- Lu5ScHf2N8 (Immm): PET-OMat-S (machine-learned potential) incompressibility 201 GPa
- Y4SbBi3 (P2/c), tellurium-on-bismuth substitution (TeBi) (site 3 of 3), doped with 16.7% tellurium: LDA N(E) within ~0.4 eV of E_F 0.226 states/eV per atom
- BeCdSe2 (Pmn21): r²SCAN atomic volume 22.3 A^3/atom
- (100)-oriented La2PdO2 surface (I4/mmm), 7.9 Å slab: PBEsol E_surf 0.75 J/m²
- (010)-oriented HfIn2 surface (Cmmm), 13.5 Å slab: r2SCAN+SOC N(E) within ~0.2 eV of E_F 0.357 states/eV per atom
- Mg2Cd3Te5 (Imm2), (100) surface, 4.6 Å film: WC electron affinity 3.00 eV
- D019 Mn3Ge, scandium-on-manganese substitution (ScMn), 1 out of 18: HSE06 N(E) within ~0.4 eV of E_F 0.515 states/eV per atom, degree of spin polarisation around E_F -46.42 %, net μ_spin per cell 63.18 μB, maximum local spin moment 3.931 μB
- Rb2NaRhCl6 (P-3m1): r²SCAN direction-averaged hole mass m_h (harmonic mean) 3.550 m_0